DFT results

otherwise H-terminated 4H-SiC(000-1), reaction H(g) + CH3* → CH4(g) (abstraction by a radical) at a surface C atom, an adjacent C capped with H, A_cell = 0.98 nm²; r²SCAN+rVV10 (remark: its k-points omit Γ, so the gap may be too wide); energy of the slab's lowest unoccupied state relative to the vacuum level after reaction and removal of any gas-phase product -2.99 eV